{"formula": "Sr2ZnSb2 (strontium zinc antimonide)", "sg": "Ibam, #72", "xc": "r2SCAN+rVV10", "energy separation ΔE to the next valence band [eV]": 0.00}